GFN1-xTB (tight binding) run on MnP-type nickel monosilicide (space group Pnma), -1.2% [001] uniaxial strain (remark: doubtful: it relaxed to a cell whose proportions differ from the given one's by over 8%) finished: energy relative to the unstrained cell = 0.301 meV/atom, uniaxial stress, positive in tension = -0.866 GPa
PBEsol run on Rb₂FCl (space group P4/mmm) finished: volume = 29.8 Å³ per atom
PET-OMat-S (machine-learned potential) run on Cs₂AlGaS₄ (space group C2), under biaxial strain of -1.2% in the (001) plane finished: energy relative to the unstrained cell = 0.726 meV/atom, mean in-plane stress, positive in tension = -0.307 GPa
MS2 run on Y₂InGaO₆ (space group P6̄m2) finished: volume = 13.3 Å³ per atom
r2SCAN run on hafnium titanate (space group Pc) finished: lattice constant a = 4.836 Å, lattice constant b = 5.322 Å, lattice constant c = 4.995 Å, density = 7.526 g/cm³, mean distance to the nearest neighbour = 1.922 Å, β of the conventional cell = 94.78 ° [experiment: HfTiO4 (Pbcn): density 7.21 g/cm³]
PBE run on TiReS₂Se₂ (space group P6̄m2), under biaxial strain of -2.25% in the (0001) plane finished: density of states within about 0.2 eV of the Fermi level = 0.825 states/eV per atom
PBE run on HfNbSi (space group Pnma) finished: density = 9.320 g/cm³, mean distance to the nearest neighbour = 2.657 Å, lattice constant a = 6.988 Å, lattice constant b = 3.616 Å, lattice constant c = 8.447 Å, mean distance from the Nb site to its 6 nearest neighbours = 2.692 Å
PBEsol run on Co₅Pd₂ (space group C2/m), under biaxial strain of +3% in the (100) plane finished: net moment = 1.32 μB per atom
r2SCAN run on CdMg2ZnS3Se (space group Cm), +1.2% biaxial strain in the (001) plane finished: lattice constant a = 8.202 Å, lattice constant b = 8.194 Å, lattice constant c = 5.579 Å, density = 3.557 g/cm³, mean distance to the nearest neighbour = 2.426 Å, shortest distance from S to its first shell of neighbours = 2.372 Å
HSE03 run on NiMn₂SnO₆ (space group R3), under biaxial strain of -1.5% in the (0001) plane finished: net moment = 0.60 μB per atom
PBEsol run on AsAlN₂ (space group P3m1) (remark: doubtful: the cell is unstable against strain in DFT) finished: elastic constant C11 = 246.3 GPa, elastic constant C12 = 121.5 GPa, elastic constant C13 = 19.68 GPa, elastic constant C33 = 41.12 GPa, elastic constant C44 = -27.17 GPa
PET-OMat-S (machine-learned potential) run on 4H-germanium (space group P6₃/mmc) finished: bulk modulus = 54 GPa [experiment: Ge (Fd-3m): bulk modulus 76 GPa (isotropic aggregate from single-crystal elastic data)]
PBE run on molybdenum diselenide, two-dimensional (2D) nanosheet, uniaxial strain εyy = +2.4%, y in-plane and ⊥ shortest lattice vector finished: calculated smallest direct gap = 1.364 eV
r2SCAN run on NiAs-type chromium monotelluride (space group P6₃/mmc) finished: energy of formation = -0.39 eV per atom
r²SCAN+D3(BJ) run on AgSb₃ (space group Pm3̄m) (remark: doubtful: the k-mesh, or the interpolation on it, may be too coarse) finished: density of states within about 0.2 eV of the Fermi level = 0.564 states/eV per atom, mean Fermi velocity = 7.670 10⁵ m/s
PBEsol run on HfTi₃ (space group Imm2), ε = +2.4% along [100], all other strain components zero finished: density of states within about 0.2 eV of the Fermi level = 1.112 states/eV per atom, mean Fermi velocity = 2.567 10⁵ m/s, energy relative to the unstrained cell = 5.425 meV/atom, uniaxial stress, positive in tension = 3.747 GPa
PBEsol run on SnGe₆Si₃ (space group Cm), -1.2% [100] uniaxial strain finished: energy relative to the unstrained cell = 1.432 meV/atom, uniaxial stress, positive in tension = -1.674 GPa
rev-vdW-DF2 run on Ge₃Br₂I₄ (space group P3̄m1), (0001) biaxial strain, ε∥ = +2%, ε⊥ = 0 finished: mean distance to the nearest neighbour = 2.978 Å, shortest distance from Ge to its first shell of neighbours = 2.885 Å, longest distance from Ge to its first shell of neighbours = 3.026 Å
PBEsol run on cubic zirconia, at p = 8 GPa finished: lattice constant a = 5.004 Å, density = 6.531 g/cm³, mean distance to the nearest neighbour = 2.167 Å, shortest distance from Zr to its first shell of neighbours = 2.167 Å, longest distance from Zr to its first shell of neighbours = 2.167 Å, change in volume = -2.906 % [experiment: ZrO2 (cubic, Fm-3m) at ambient pressure: density 5.89 g/cm³ (single crystal, synthetic gem cubic zirconia); ZrO2 (fluorite, Fm-3m) at ambient pressure: a = 5.07 Å]
HSE06@PBE run on WMoS₃Se (space group P3m1), (0001) biaxial strain, ε∥ = +1.6%, ε⊥ = 0 finished: calculated smallest direct gap = 1.154 eV
PBE run on Na₄IrO₄ (space group I4/m), at p = 5 GPa finished: lowest optical phonon at the zone centre (negative if imaginary) = 162.0 cm⁻¹
CHGNet 0.3.0 (machine-learned potential) run on cubic antiperovskite Sr₃NBi finished: volume = 29.0 Å³ per atom
mBJ run on Pb₃ZrSn₂O₉ (space group Pmm2), under biaxial strain of +1% in the (001) plane finished: mean electron mass = 0.40 electron masses
HSE06 run on BST50 (space group Cm) finished: calculated band gap = 3.80 eV [experiment: Ba0.5Sr0.5TiO3 (alloy, Pm-3m): optical gap 3.05 eV (film, spin-coated at 5500 rpm on Si(100), annealed 850 C, reflectance Tauc plot)]